DFT results

gas-phase ion-pair formation e⁻ + SiMe2(OEt)2 → SiMe2(OEt)⁺ + OEt⁻ + e⁻ by PBE0-D3(BJ)//ωB97X-D3(BJ) (remark: not checked against measurements) -> 0 K thermochemical limit for the reaction 9.33 eV
the gas-phase dissociative ionization e⁻ + CrS2 → CrS⁺ + S + 2 e⁻ by PBE0-D3(BJ)//ωB97X-D3(BJ) (remark: not checked against measurements) -> 0 K thermochemical limit for the reaction 10.92 eV
the gas-phase ion-pair formation e⁻ + SiOCl(OH) → SiO(OH)⁺ + Cl⁻ + e⁻ by r²SCAN-D4//ωB97X-D3(BJ) (remark: not checked against measurements) -> 0 K thermochemical limit for the reaction 10.12 eV
the gas-phase dissociative electron attachment e⁻ + GaH → Ga⁻ + H by ωB97M-V//ωB97X-D3(BJ) (remark: not checked against measurements; an atom's spin-orbit lowering may be too small) -> 0 K thermochemical limit for the reaction 2.62 eV
the gas-phase dissociative ionization e⁻ + MoO2Cl(OtBu) → MoO2Cl⁺ + OtBu + 2 e⁻ by PBE0-D3(BJ)//ωB97X-D3(BJ) (remark: not checked against measurements) -> 0 K thermochemical limit for the reaction 13.62 eV
the gas-phase dissociative electron attachment e⁻ + ZrCp(NH2) → ZrCp + NH2⁻ by PBE0-D3(BJ)//ωB97X-D3(BJ) (remark: not checked against measurements; a ground state's spin is unsure) -> 0 K thermochemical limit for the reaction 3.68 eV
gas-phase dissociative electron attachment e⁻ + BHMeCl → BMeCl⁻ + H by PBE0-D3(BJ)//ωB97X-D3(BJ) (remark: not checked against measurements) -> 0 K thermochemical limit for the reaction 3.81 eV
gas-phase dissociative ionization e⁻ + AlBr3(NHMe2) → AlBr2(NHMe2)⁺ + Br + 2 e⁻ by r²SCAN-D4//ωB97X-D3(BJ) (remark: not checked against measurements) -> 0 K thermochemical limit for the reaction 10.45 eV